DFT results

Formula	System	Theory	Remark	ΔE_rxn with the product adsorbed in its lowest-energy form found [eV]
RuAl(110) surface carrying 1.0 F atoms per nm² on its terrace	etch step *RuF4 + *F → RuF5(g) (the Ru is an adatom, and takes F from the terrace), 1.00 nm² supercell	RPBE//r2SCAN+rVV10	not checked against measurements; its electronic state is in doubt; r2SCAN+rVV10's magnetism here may be an artefact	0.81